Simulation summary

formula  space group  method  refractive index at 589 nm (along b)  refractive index at 589 nm (at 21° from c)  refractive index at 589 nm (at 20° from a)
Ag1 Br4 I1  C2/c  r2SCAN+rVV10 shifted to the HSE06 gap  1.90  3.19  3.22